First-principles data

Within r²SCAN with HSE06 band edges, As on Sc's site in ScAl7N8 in Cm (an ordered alloy) (remark: a further charge may be stable) is found to have a maximum stable charge state of 2 e and a minimum stable charge state of -2 e.
an adlayer of CH on Si-terminated CoSi2(111) (1.12 nm² cell) was studied in rev-vdW-DF2 (remark: the surface itself rearranges; lies above a mixture of thinner and denser layers in rev-vdW-DF2), where its work function for an areal density of 3.6 adsorbates per nm² equals 4.58 eV, its average Bader charge per adsorbate at a coverage of 3.6 nm⁻² equals -1.50 e, its work function for an areal density of 5.4 adsorbates per nm² equals 4.50 eV and its average Bader charge per adsorbate at a coverage of 5.4 nm⁻² equals -1.52 e.
One HCl molecule in densified a-SiO2 (bottleneck of one cell, ring = 9 Si + 9 O, d(bottleneck center–nearest atom) = 1.99 Å in the unperturbed host, guest–host d_min = 1.51 Å for H···O) was studied in rev-vdW-DF2 on r²SCAN+rVV10 geometries (remark: not checked against measurements; the glass is a bond-switching model; for the intact gas, which may also react with the glass; the top is approximate, as no saddle converged), where its Ea for permeation (highest transition state on the easiest route through the glass vs. the free gas) equals 2.31 eV and its diffusion activation energy ED (maximum along the most favourable pathway through the glass, measured from the most stable site) equals 2.17 eV.
Within rev-vdW-DF2, adsorbed Mo(PF3) on Si-terminated Mo3Si(110) (remark: this method missed its lab check) is found to have an energy of formation from Mo(s), HF(g), PH3(g) and H2(g) of -1.61 eV.
the gas-phase ion-pair formation e⁻ + SH(OiPr) → S(OiPr)⁺ + H⁻ + e⁻ was studied in ωB97M-V//ωB97X-D3(BJ) (remark: not checked against measurements), where its thermodynamic threshold (T = 0 K) equals 10.89 eV.
a-InGaZnO4 cooled at a rate of 270 × 10¹² K/s (defect-free quenched configuration #8) was studied in LAK ΔSCF on r²SCAN geometries (remark: such values missed their lab check; a learned potential made the glass), where its change in the mean O 1s − In 3d binding energy difference relative to crystalline In2O3 equals -0.03 eV, its Δ(ΔBE) vs. crystalline β-Ga2O3 (mean O 1s BE minus mean Ga 2p BE) equals -0.40 eV and its change in the mean O 1s − Zn 2p binding energy difference relative to crystalline ZnO equals -0.60 eV.
Substitutional Tl on the Al site at the (111) intrinsic stacking fault in cubic AlSb in F-43m, #216 (net charge 0, measured from its energy on the bulk site) was studied in r²SCAN (VASP) (remark: not checked against measurements), where its relative energy of the site with local hexagonal stacking 0.5 Å from the fault midplane on the cation-face side equals -0.020 eV, its site energy E_site in hexagonal (ABA) stacking at a distance of 3.1 Å from the central plane of the fault in the anion-face direction equals -0.019 eV, its segregation energy in a cubic-stacked layer 4.0 Å from the fault centre towards the cation face equals 0.001 eV and its segregation energy in a cubic-stacked layer 11.2 Å from the fault centre towards the cation face equals 0.000 eV.
An In atom (bonded to 5 O at 2.10 to 2.28 Å) in a-In–Ga–Zn–O with cation ratio In:Ga:Zn = 3:1:2 (defect-free quenched configuration #5) was studied in HSE06 on r²SCAN geometries (remark: such values missed their lab check, which had only other elements; a learned potential made the glass), where its ¹¹⁵In quadrupolar coupling constant C_Q equals -138 MHz.
Within r²SCAN on HSE06 geometries, a vacancy on the O sublattice in monoclinic HfO2 (q = +1, S = 1/2, 3-fold coordinated O site with a mean Hf–O distance of 2.08 Å, approximate C1 symmetry) is found to have a N↑ − N↓ summed over all Hf atoms of 0.65 electrons and a N↑ − N↓ summed over all O atoms of 0.35 electrons.
*CHCHCH → *CHCHC + *H on the N/Ti-terminated TiN(100) facet was studied in RPBE//rev-vdW-DF2, where its forward barrier Ea,fwd, referenced to the adsorbed reactant equals 1.49 eV.
subsurface interstitial B under the stepped Mo(321) surface (1.8 B atoms/nm², most stable site up to 2.15 Å deep) was studied in rev-vdW-DF2, where its largest shift in a host atom's position equals 0.75 angstrom and its host strain energy E_strain equals 1.57 eV.
A C atom (in C4H10AlO; bonded to 3 H and C; one of 2 alike) of the adsorbed product of the step N-H* + AlMe2(OiPr) → N-AlMe(OiPr)* + CH4 on β-Si3N4(0001) termination carrying 6.0 NH2 + 6.0 NH per nm² (surface concentration Γ = 0.67 nm⁻²) was studied in r²SCAN on r²SCAN+rVV10 geometries (remark: the product may have lower forms), where its Q_Bader of C (ground state) equals -0.05 e, its net Bader charge of the core-ionized carbon atom, core-hole charge included equals -1.12 e, its ΔN_Bader of the adsorbate (core-hole state minus ground state, overestimates charge transfer) equals 0.10 and its difference between the highest and lowest initial-state C 1s shifts of like atoms equals 0.06 eV.
Within LAK on r²SCAN geometries, an O atom (bonded to 4 In; 3.02 Å from the defect) at an O vacancy holding one H (charge -1; as H on metal; the missing O was bonded to 1 In and 3 Zn; nearest metals In at 1.9 Å, Zn at 1.9 Å, Zn at 2.3 Å, Zn at 2.4 Å and Zn at 3.6 Å) in a-InZnO (In:Zn = 1:2) (remark: such values missed their lab check; a learned potential made the glass; it may ionize in a larger cell; metals trap two of the electrons, and in HSE06 such forms are almost never as stable as charge +1) is found to have an oxygen-17 quadrupolar coupling C_Q of 1.69 MHz.
The reaction SiH4(g) → SiH3* + H* (dissociative adsorption) at the two atoms of one dimer (bare As and bare As) on clean GaAs(001) with the c(4×4)β reconstruction (dimer in the middle position of its block, in-plane cell area 1.28 nm²) was studied in RPBE//r²SCAN+rVV10 (remark: not checked against measurements), where its adsorption energy before reaction (negative if bound) equals 0.19 eV.
Within r²SCAN+rVV10, a single Au atom on pristine α-Al2O3(0001) (remark: this method missed its lab check on metal adatoms) is found to have an adsorption energy relative to the free atom (negative = bound) of -1.225 eV.
the reaction Ni(tmeda)Cl2* + SiH3* → Ni(tmeda)Cl* + SiH3Cl* on Ni-terminated δ-Ni2Si(100) (axes b < a < c) (tmeda: tetramethylethylenediamine) was studied in harmonic transition-state theory on optB88-vdW//rev-vdW-DF2 (remark: the same calculation in rev-vdW-DF2 missed its lab check on barriers), where its log10(kf/s⁻¹) at 200 °C, per site at unit coverages equals 1.4, its log10(kf/s⁻¹) at 300 °C, per site at unit coverages equals 3.6, its log10(kf/s⁻¹) at 400 °C, per site at unit coverages equals 5.1 and its log₁₀(k_−1/s⁻¹), reverse step, per site with θ = 1 for each reacting adsorbate, T = 300 °C equals -3.5.
Substitutional Li on the W site in 2H-WSe2 in P6_3/mmc, #194 was studied in DFT-HSE06 (remark: a lower state may be missing), where its zero-phonon energy for hole capture at a centre of charge -2 equals 0.95 eV, its E_rel (h⁺ capture at q = -2) equals 0.10 eV, its average phonon energy ⟨ħω⟩ for hole trapping at a defect of charge -2 equals 18 meV, its Huang–Rhys factor S (lower bound, hole capture, q = -2) equals 5.7, its classical nonradiative hole-trapping barrier (defect charge -2 before capture) equals 1.80 eV and its PL band maximum ħω_max for radiative capture of a VBM hole in charge state -2 equals 0.85 eV.
Within PBEsol on r²SCAN geometries, an added Ir atom in a-ZrB2 (largest-void insertion with ionic relaxation, mean of the per-site values) (remark: not checked against measurements; a learned potential made the glass) is found to have a solution energy relative to bulk Ir of -0.77 eV.
A Ga atom (bonded to 4 O; 3.75 Å from the defect) at an O vacancy (charge +2; the missing O was bonded to 4 In; nearest metals In at 2.3 Å, In at 2.3 Å, In at 2.5 Å, In at 2.6 Å and Ga at 3.7 Å) in amorphous In-Ga-Zn oxide (In:Ga:Zn = 4:1:1) was studied in LAK on r²SCAN geometries (remark: such values missed their lab check; a learned potential made the glass), where its C_Q (e²qQ/h) of ⁷¹Ga equals 16.1 MHz.
Within RPBE, NiAl in Pm-3m (in compression along [111], other stresses relaxed) (remark: past the first instability in r2SCAN) is found to have a true compressive stress at 24% compression of 207.2 GPa, a true compressive stress at 26% compression of 245.3 GPa, a true compressive stress at 28% compression of 289.3 GPa and a true compressive stress at 30% compression of 341.5 GPa.
The reaction [C5H14NSi]* + HfCl4 → Cl* + [C5H14NSi]HfCl3* at a full inhibitor layer of (dimethylamino)trimethylsilane (bound by SiMe3(NMe2) → SiC5H14N* + ½ H2; 2.0 per nm²) on clean W(110) (surface cell area 1.48 nm²) was studied in rev-vdW-DF2//r²SCAN+rVV10 (remark: not checked against measurements), where its ΔE, separated reactants → adsorbed products equals -1.36 eV.
Within DFT-PBEsol, wurtzite AlN with 12.5% Mg and 4.17% Mo on the cation sublattice (fully relaxed, single Al40Mg6Mo2N48 SQS, single domain) (remark: not checked against measurements) is found to have a piezoelectric constant e33 of 1.96 C/m2, a piezoelectric constant e31 of -0.64 C/m2, a piezoelectric constant e15 of -0.29 C/m2 and an effective e31 of a clamped film of -1.44 C/m2.
Within optB88-vdW//rev-vdW-DF2, the reaction MoH2* + H* → MoH* + H2* on Si-terminated tetragonal MoSi2(112) (remark: this method puts whole depositions too far uphill) is found to have a reaction energy with each species adsorbed separately of 0.88 eV.
the aqueous oxidation of the Si-Si bond of SiH2(OH)-SiH2PH2 (a cluster model of phosphorus-doped silicon) by H2O2 (3 extra explicit H2O, [etchant] = 1 M, multistep oxidation, not the lowest path found) was studied in PBE0-D3(BJ)/SMD//B3LYP-D4 (remark: this method missed its lab check), where its Δ‡G at 25 °C (greatest increase from the reactants or any preceding local minimum) equals 88.5 kJ/mol.
Within ωB97M-V//ωB97X-D3(BJ), gaseous BeI (name: beryllium monoiodide) (remark: not checked against measurements) is found to have an ionization energy without geometry relaxation of 8.18 eV, an adiabatic ionization energy (AIE) of 8.11 eV, a vertical EA of 1.25 eV, an AEA of 1.49 eV and an anion VDE of 1.77 eV.
c-CH2CH2CH2CH2CH2CH2CHCH/Rh(111) was studied in optB88-vdW//rev-vdW-DF2 (remark: the same calculation in rev-vdW-DF2 missed its lab check), where its adsorption energy, with more negative values meaning stronger binding equals -1.72 eV and its E_form using CH4 gas and H2 gas as references equals 5.11 eV.
Within transition-state theory on rev-vdW-DF2//r²SCAN+rVV10, the reaction SiH2Cl2(g) → SiH2Cl* + Cl* (dissociative adsorption; SiH2Cl goes to the Ge rest atom and Cl to the Ge adatom) at an adatom and the nearest rest atom (bare Ge and bare Ge) on 2×2 adatom structure of clean Ge(111) (1.66 nm² supercell) (remark: r2SCAN+rVV10 missed its lab check on barriers) is found to have a log₁₀ of the rate of crossing the barrier from the gas, per free site, in s⁻¹, at p = 1 Torr and T = 300 °C of -1.1, a log₁₀ of the rate of crossing the barrier from the gas, per free site, in s⁻¹, at p = 1 Torr and T = 400 °C of -0.7, a log₁₀ of the rate of crossing the barrier from the gas, per free site, in s⁻¹, at p = 1 Torr and T = 500 °C of -0.5, a log10 of the rate constant in s⁻¹ from the adsorbed state at 300 °C of 6.8, a log10 of the rate constant in s⁻¹ from the adsorbed state at 400 °C of 7.5 and a log10 of the rate constant in s⁻¹ from the adsorbed state at 500 °C of 8.0.
The reaction Ru(C6H6)(chd) → RuC12H14(H)* (in which its Ru-C bond parts, with what it took from the surface in brackets; Ru(C6H6)(chd) = (benzene)(1,3-cyclohexadiene)ruthenium) on Si(100)-(2×1):H with one H per dimer atom (1.18 nm² slab cell, gas phase at 10 Pa) was studied in transition-state theory on r²SCAN+rVV10 (remark: this method missed its lab check on sticking probabilities; a lower path may exist; the product can fall back, so it assumes a further step that takes 1 s; with estimated vibrations), where its log₁₀ of the net reaction rate per surface site (s⁻¹) at 150 °C, side reactions ignored equals -10.8, its log₁₀ of the net reaction rate per surface site (s⁻¹) at 250 °C, side reactions ignored equals -11.5, its log₁₀ of the net reaction rate per surface site (s⁻¹) at 350 °C, side reactions ignored equals -12.1 and its log₁₀ of the net reaction rate per surface site (s⁻¹) at 450 °C, side reactions ignored equals -12.5.
Within ωB97M-V/C-PCM//B3LYP-D4, the aqueous cleavage of the Si-N bond of Si(NHSiH3)2(OH)-NHSiH3 (a cluster model of silicon nitride) by water (helped by H2SO4) (3 further explicit waters, etchant at 1 mol/L, its parts already together, associative path) (remark: this method missed its lab check; the change with temperature is unreliable; ωB97M-V's Si-N barriers are far below those from measured etch rates) is found to have a decadic logarithm of the Eyring–Polanyi rate per bond in s⁻¹ at 80 °C with the pre-formed etchant complex at 1 mol dm⁻³ of 6.1 and a decadic logarithm of the Eyring–Polanyi rate per bond in s⁻¹ at 160 °C with the pre-formed etchant complex at 1 mol dm⁻³ of 5.2.
Y-doped wurtzite Al0.75Sc0.25N with Y on 16.7% of cation sites ((0001) film, -3% biaxial strain, one Al28Sc12Y8N48 SQS, lowest-barrier unconstrained switching path found, 48 f.u.) was studied in r²SCAN+rVV10 (remark: not checked against measurements), where its ferroelectric switching energy barrier equals 53.2 meV per formula unit.
Within scalar-relativistic PBE0, a system of two uncharged Ba atoms in free space (lowest-energy electronic solution found, classical scattering integral over the repulsive part of the pair potential, energy as ECM) (remark: not checked against measurements) is found to have a momentum-transfer cross section at 100 eV of 6.99 Å², a momentum-transfer cross section at 300 eV of 4.18 Å², a momentum-transfer cross section at 1000 eV of 2.20 Å² and a momentum-transfer cross section at 3000 eV of 1.15 Å².
Within HSE06 + Boltzmann transport with a constant relaxation time, cubic Rh7Mg4P6 in Im-3m, #229 (r2SCAN-relaxed structure) (remark: the same calculation in r2SCAN missed its lab check on Hall coefficients for a constant mean free path) is found to have a 295 K ordinary Hall coeff. (low field, − for electrons, + for holes) of 10.6 ×10⁻¹⁰ m³/C.